DFT results

Compound	System	Functional	Remark	Result
an O vacancy near the interface of orthorhombic Hf0.5Zr0.5O2(100) on amorphous SiO2	5.9 Å into the orthorhombic Hf0.5Zr0.5O2 from interface 1	r2SCAN	one site in one model; the same calculation in HSE06 missed its lab check	CTL (+2/+1) relative to the o-Hf₀.₅Zr₀.₅O₂ VBM 2.82 eV; CTL (+1/0) relative to the o-Hf₀.₅Zr₀.₅O₂ VBM 3.33 eV; CTL (0/-1) relative to the o-Hf₀.₅Zr₀.₅O₂ VBM 4.21 eV; CTL (-1/-2) relative to the o-Hf₀.₅Zr₀.₅O₂ VBM 4.33 eV
O vacancy near the interface of orthorhombic Hf₀.₅Zr₀.₅O₂(100) on amorphous Al₂O₃	5.9 Å from interface 1 on the o-Hf₀.₅Zr₀.₅O₂ side, site with 1 Hf and 2 Zr neighbours	r2SCAN	one site in one model; the defect moves or rebonds away from this site; the same calculation in HSE06 missed its lab check	CTL (+2/0) relative to the o-Hf₀.₅Zr₀.₅O₂ VBM 3.71 eV